Simulation summary

Q: What does GGA-PBEsol give for TaNb9 in P4/mmm (-1% biaxial strain in the (001) plane) (remark: doubtful)?
A: The energy relative to the unstrained cell is 2.405 meV/atom.

Task: estimate the LDA result for CrCs4GeBr12 in #166.
Answer: magnetic moment 0.1 μB per atom

Q: What does r²SCAN give for SrO in P63/mmc (+2% biaxial strain in the (11-20) plane)?
A: The hole mass (harmonic mean over directions) is 0.852 m_e, the median energy of the optical transitions is 8.775 eV, the energy relative to the unstrained cell is 7.779 meV/atom and the mean in-plane stress, positive in tension is 3.777 GPa.

Q: What does DD-PBE0 give for strontium stannate in #74 (+1.2% axial strain in the [010] direction)?
A: The calculated band gap is 3.9 eV.
When unstrained SrSnO3 (Pnma) is measured, the band gap is 4.16 eV.

Q: What does MACE-MPA-0 (machine-learned potential) give for Co4Fe in R-3m?
A: The volume is 11 Å³ per atom.

Task: estimate the r²SCAN result for BiZnMgSbN4 in #7 (biaxial ε_∥ = -1%, (001) plane).
Answer: lattice constant a 5.516 Å, lattice constant b 5.780 Å, lattice constant c 9.232 Å, density 6.697 g/cm³, mean distance to the nearest neighbour 2.052 Å and shortest distance from Sb to its first shell of neighbours 1.979 Å

Task: estimate the GGA-PBEsol result for the K-Au-Bi compound K5AuBi2 in #166.
Answer: electron effective mass 0.14 electron masses

Task: estimate the GGA-PBEsol result for the Pd-Pt-Au-Zn compound Pd2PtAuZn in #63.
Answer: volume 15 Å³ per atom